Calculated properties

Crystal; Space group; Functional; ε1 at 633 nm; Imaginary dielectric function ε2(633 nm)
Al₃NiZr; P2₁/m; DFT (r2SCAN); 3.5; 22
Au₄Sr; C2/m; DFT (r2SCAN); -6.4; 12
MgSr₂SbO₆; Fm3̄m; DFT (r2SCAN); 1.3; 0.29
Au₂PdMg₅; Pbam; DFT (r2SCAN); -20; 10
AgCoLa₃; C2/m; DFT (r2SCAN); -5.6; 21
In₃ZnIr₂Ca₂; Cm; DFT (r2SCAN); -3.9; 17
Ru2HfSi; Cmcm; DFT (r2SCAN); 15; 21
ZrMg₁₅; P6̄m2; DFT (r2SCAN); -25; 18
CdNiTh; Cmcm; DFT (r2SCAN); -4.1; 25
Y4Mg3Ru; P4/mmm; DFT (r2SCAN); -1.7; 15
Ca2Pt4AgGa3; P-4m2; DFT (r2SCAN); -6.8; 16
AlNi₂Mg₂; C2/c; DFT (r2SCAN); -7.2; 17
CaAu11In; C2/m; DFT (r2SCAN); -14; 11
ScTi3Pd12; P4/mmm; DFT (r2SCAN); 0.66; 51
CuSc₂B₆; Pbam; DFT (r2SCAN); 3.7; 13
Sr2FeRhO6; R-3; r2SCAN+U; 3.7; 4.1
SnInCd₂Pd₂Li₂; P4̄m2; DFT (r2SCAN); -3.6; 8.3
Al₈Au₄SrSi; P4mm; DFT (r2SCAN); -0.59; 6.3
Cu₂Pt₂P; Ccc2; DFT (r2SCAN); 8.9; 17
ScIrAs; P-62m; DFT (r2SCAN); 8.3; 16
SrAgGaGe2; I-4m2; DFT (r2SCAN); 6.8; 22
CuLa₃O; Pnma; DFT (r2SCAN); -11; 17
HfPt6Zn5; Cmmm; DFT (r2SCAN); 1.4; 19
YSc3Ag4; P4/mmm; DFT (r2SCAN); -2.5; 6.7
In₂CuLa₈; C2/m; DFT (r2SCAN); -8.5; 25
PtNi; Pmmn; DFT (r2SCAN); -16; 26
LaSbS; P4/nmm; r2SCAN+rVV10; 1.6; 5.0
Cu₄SrSi₂; I4/mcm; DFT (r2SCAN); 2.2; 10
AlAuHf₂; P4/mmm; DFT (r2SCAN); -2.5; 18
LaRuIn2; Cmcm; DFT (r2SCAN); 7.0; 20
AlGa₂Cu₉; P4/mmm; DFT (r2SCAN); -8.8; 7.7
Ga₃CuCa₂; Cm; DFT (r2SCAN); 0.54; 23